DFT results

Q: What does GGA-PBEsol give for AgScAu2Si2 (Amm2)?
A: The volume is 16.9 Å³/atom.

Task: estimate the GGA-PBEsol result for LaZnPO (R-3m) (remark: without LO-TO splitting).
Answer: highest zone-center phonon frequency 412 cm-1

Task: estimate the r²SCAN result for Ti2WZn (Fm-3m).
Answer: density of states within about 0.2 eV of the Fermi level 0.870 states/eV per atom, mean Fermi velocity 3.261 10⁵ m/s, Drude plasma energy (mean over directions) 4.243 eV and resistivity times mean free path, ρλ (mean over directions) 9.567 10⁻¹⁶ Ω m²

Task: estimate the mTASK result for Sr2Ca4TeSeS4 (C2) (remark: doubtful).
Answer: mean electron effective mass 0.44 m_e

Q: What does r²SCAN give for Nb3Pd (Pm-3n)?
A: The density of states within about 0.2 eV of the Fermi level is 1.117 states/eV per atom, the shear modulus (Hill average) is 76.86 GPa, the Young's modulus (Hill average) is 204.0 GPa, the elastic constant C11 is 359.6 GPa, the elastic constant C12 is 115.8 GPa and the elastic constant C44 is 55.94 GPa.

Task: estimate the HSE06 result for ZrIrAs (F-43m) (on the lattice of TiIrAs).
Answer: theoretical smallest direct gap 2.295 eV

Q: What does GGA-PBEsol give for In7P4As3 (R3m) (remark: without LO-TO splitting)?
A: The highest zone-center phonon frequency is 320 cm-1.

Task: estimate the r2SCAN+D3(BJ) result for CsRbK2Se2 (P4mm).
Answer: lowest optical phonon at the zone centre (negative if imaginary) 42.16 cm⁻¹, mean electronic relative permittivity 3.448, long-wavelength refractive index (mean over directions) 1.857 and birefringence (extraordinary less ordinary index) 0.035

Task: estimate the MACE-MPA-0 (machine-learned potential) result for Y2MnFe3Al4C2 (Fmmm).
Answer: formation energy -0.37 eV/atom

Q: What does SevenNet-0 (machine-learned potential) give for Mg2Co3As (R-3m)?
A: The formation energy is -0.21 eV/atom.

Task: estimate the LDA result for CdPbAs2 (P-4m2) (on the lattice of CdSnAs2).
Answer: density of states within about 0.2 eV of the Fermi level 0.143 states/eV per atom

Q: What does EAM (force field) give for Ag2Al5 (C2/m)?
A: The shear modulus (Hill average) is 26.94 GPa, the Young's modulus (Hill average) is 74.08 GPa, the Poisson's ratio (Hill average) is 0.375, the longitudinal speed of sound in a polycrystal is 5.197 km/s, the transverse speed of sound in a polycrystal is 2.327 km/s and the elastic Debye temperature is 305.7 K.

Q: What does PBE0 give for smithsonite (ZnCO3) (R-3c) (-1% biaxial strain in the (11-20) plane)?
A: The theoretical smallest direct gap is 7.592 eV.

Task: estimate the HSE06 result for Mg5Hg2S6Se (Imm2).
Answer: volume 24.1 Å³/atom

Q: What does GGA-PBEsol give for SrNiAuZn2 (Cmcm)?
A: The volume is 18.9 Å³/atom.

Q: What does r²SCAN give for KGeO6I (P312) (+1.2% uniaxial strain along [1-100])?
A: The theoretical band gap is 3.40 eV.